First-principles data

gaseous Zr(OMe)3(OSiMe3), name: trimethoxo(trimethylsiloxo)zirconium by binary-encounter-Bethe (BEB) theory on G0W0 levels//ωB97X-D3(BJ) (remark: not checked against measurements) => Maxwellian electron-impact ionization rate coefficient at T$_{e}$ = 2 eV 7.1e-16 m³/s, Maxwellian electron-impact ionization rate coefficient at T$_{e}$ = 3 eV 6.2e-15 m³/s, Maxwellian electron-impact ionization rate coefficient at T$_{e}$ = 5 eV 4.2e-14 m³/s, Maxwellian electron-impact ionization rate coefficient at T$_{e}$ = 10 eV 2.3e-13 m³/s